Simulation summary

[PBE] Zr2O2TeS in P21: harmonic average of the effective mass of holes over crystal directions = 0.672 m₀, G_H = 40.42 GPa, aggregate Young's modulus Y (VRH) = 108.3 GPa, maximum zone-centre vibrational frequency of the computational cell = 487.7 cm-1, ZrOS–ZrOTe mixing energy (P213 endmembers as reference) = 31.48 meV per atom, isotropic Poisson ratio (VRH) = 0.340
[revPBE] TiGeN2O in Cc: harmonic average of the effective mass of holes over crystal directions = 1.973 m₀
[AM05] indium gallium aluminum oxide (In2GaAlO6) in R3: harmonic average of the effective mass of holes over crystal directions = 1.918 m₀, In3AlO6–Ga3AlO6 mixing energy (R3 endmembers as reference) = 6.568 meV per atom
[r²SCAN] indium scandium aluminum oxide (In2ScAlO6) in R3 (remark: doubtful): harmonic average of the effective mass of holes over crystal directions = 2.702 m₀
[PBE+D3(BJ)] ordered Sb2Se1.25S1.75 in Pm: harmonic average of the effective mass of holes over crystal directions = 0.677 m₀, Sb2Se3–Sb2S3 mixing energy (Pnma endmembers as reference) = 3.288 meV per atom
[PBEsol] TaVP2O10 in Cm (remark: doubtful): harmonic average of the effective mass of holes over crystal directions = 2.166 m₀
[PBE] Bi6Sb2AsPO8Cl2 in P1 (remark: doubtful): harmonic average of the effective mass of holes over crystal directions = 1.109 m₀
[r²SCAN] SnCsI2Br perovskite in P4/mmm: harmonic average of the effective mass of holes over crystal directions = 0.050 m₀
[PBE] Hf3Si3N8 in R3: harmonic average of the effective mass of holes over crystal directions = 1.500 m₀
[vdW-DF2] potassium lithium tantalum oxide (KLi4TaO5) in P-1 (remark: doubtful): harmonic average of the effective mass of holes over crystal directions = 2.401 m₀
[LDA] lead nickel iodide (PbNiI4) in C2/m, 2D sheet, number of layers: 1: harmonic average of the effective mass of holes over crystal directions = 0.710 m₀, maximum spin magnetic moment on a single atom = 1.185 μB
[optB86b-vdW] Hf2SnZrSi4O16 in Immm: harmonic average of the effective mass of holes over crystal directions = 1.640 m₀